Simulation summary

AuGaTeS (Cc), (110) face; r2SCAN+rVV10 (remark: may be polar); surface energy γ: 0.55 J/m²
AgGa₃As₂Se₂ (P-4m2); strained cells' stresses (r2SCAN); longitudinal modulus used as AMSET input: 102 GPa
KIn₅S₈ (C2/m); r2SCAN+rVV10; net magnetic moment μ: 0.00 μB/atom
KBaAg₂Te₄ (I4mm); r2SCAN+rVV10, from the optical spectrum; ωp,intra: 4.46 eV
AuInO₂ (P6₃/mmc); r²SCAN; shear modulus: 36 GPa; E-modulus: 99 GPa
Mn₂Pd₆Cu (P4₂/mnm), (301) face; r2SCAN+rVV10; work function: 4.87 eV
As₁₆S₁₇ (P1), wavelength: 355, thickness: 2000, diameter: 50, bias: 3, gap: HSE06, bands: semilocal; AMSET (on r2SCAN's bands) (remark: without piezoelectric scattering); electron mobility in the photodiode: 3.8 cm²/(V s); hole mobility in the photodiode: 16.8 cm²/(V s)
LiFeSiO4 (Pna21); r²SCAN; calculated density: 2.22 g/cc; ΔE vs. competing phases: 83 meV atom⁻¹; cohesive energy of the solid: 5.53 eV/atom
Sb₈S₃ (R-3m), (01-18) face; r2SCAN+D4 (remark: perhaps lowered by a distortion); surface energy γ: 0.42 J/m²
La₂Al₂Ge (Cmcm); r²SCAN; formation energy: -0.73 eV/atom
Y4Ga2O (P21/m), (010) surface; r²SCAN; surface energy γ: 1.15 J/m²
Ruddlesden-Popper K₃Zn₂F₇; r²SCAN; compression modulus: 63 GPa
Mn2GeS4 (Pnma); r²SCAN; formation energy: -0.81 eV/atom
chrysoberyl (beryllium aluminate); r²SCAN; shear modulus: 163 GPa; E-modulus: 398 GPa [experiment: shear modulus 160 GPa (chrysoberyl, single crystal, 298 K, isotropic average), Young's modulus 446 GPa]
ErNi₄As₂ (P4₂/mnm), (110) face, NM calculation; r²SCAN; surface energy γ: 1.55 J/m²
MnFe₄ (Fmmm), (012) face; r²SCAN; surface energy γ: 2.23 J/m²
Sb₄P₃S (Pm); r2SCAN+rVV10; volume: 23.3 Å³ per atom
Hg₃In₄S (Cmmm); r2SCAN+rVV10; shear modulus: 14 GPa; E-modulus: 37 GPa
Y₂AlGe₂Si (Pnma), (100) face; r²SCAN; work function: 4.12 eV
Pd₃Pb₂Te (Cmcm); r²SCAN; calculated density: 10.86 g/cc; ΔE vs. competing phases: 34 meV atom⁻¹; cohesive energy of the solid: 3.71 eV/atom; Fermi-level density of states: 0.44 per eV per atom
omega-RhCu₂Al₇, (110) face; r²SCAN; surface energy γ: 1.44 J/m²
Hf₃C₂O (C2/m), (10-2) face; r2SCAN+rVV10; surface energy γ: 2.17 J/m²
ScTaOs₂ (Fm-3m), (331) face; r²SCAN; work function: 4.12 eV
Ag₂CdGeTe₄ (I-4); HSE06; net magnetic moment μ: 0.00 μB/atom